Computed values

* bare Ru(0001), In atom (in CH3In; bonded to C, and to 3 Ru of the surface) of reacted InMe3 (split into CH3In (on Ru) and 2 × CH3 (on Ru)), coverage 0.99 per nm²: PBEsol ΔSCF on r2SCAN+rVV10 geometries (remark: its lab check passed, but had no case like this; its calibration, in a metal, may not carry over; other products may be lower) In 3d5/2 core-level binding energy (CLBE, Fermi-level reference, aligned to one measured peak) 443.74 eV
* α-cristobalite SiO₂(101) surface with 4.9 single silanol groups per nm², In atom (in C2H8HfInO3; bonded to 2 C and 2 O) of the adsorbed product of the step Hf-O-H* + InMe3 → Hf-O-InMe2* + CH4 (earlier: HfCl4 binds at O-H and loses Cl as HCl, then H2O replaces the grafted group's Cl with OH, releasing HCl (three times)), surface concentration Γ = 0.61 nm⁻²: PBEsol ΔSCF on r2SCAN+rVV10 geometries (remark: its lab check passed, but had no case like this; its calibration, in a metal, may not carry over; the product may have lower forms) In 3d5/2 core ionization energy (relative to the vacuum level of the surface with no adsorbate, calibrated using one experimental peak) 450.51 eV